With a hydrogen-like model (on r2SCAN+rVV10's band mass), we obtain for Si on Ga's site in Ga2Te3 (C2221) (remark: a hydrogen-like estimate) a Si's donor level below the conduction-band bottom of 0.03 eV and a defect's deepest level, from the nearer band edge of 0.03 eV.